Calculated properties

We ran r²SCAN on TlZn2Pd6Ni (P4/nmm) and found that its shear modulus is 45 GPa and its Young's modulus is 124 GPa.

When ε-HfH2 (I4/mmm) is calculated with r²SCAN, the shear modulus is 24 GPa and the Young's modulus is 70 GPa.

When cubic Cu5Lu is calculated with r²SCAN, the shear modulus is 43 GPa and the Young's modulus is 116 GPa.

We ran r²SCAN+rVV10 on Ba2Sn (Pnma) and found that its shear modulus is 12 GPa and its Young's modulus is 29 GPa.

When BeNbB (P63/mmc) is calculated with r²SCAN, the shear modulus is 220.5 GPa and the Young's modulus is 504 GPa.

We ran r²SCAN on LaEuNi4P4 (P4/mmm) and found that its shear modulus is 65 GPa and its Young's modulus is 164 GPa.

We ran r²SCAN+rVV10 on K2VB2O6 (R-3m) and found that its shear modulus is 42 GPa and its Young's modulus is 111 GPa.

We ran r²SCAN on PdMnP (P-62m) and found that its shear modulus is 38 GPa and its Young's modulus is 103 GPa.